Simulation summary

At the r²SCAN+rVV10 level, gallium(II) bromide (Pnna) shows a formation energy from the elements of -0.8 eV/atom.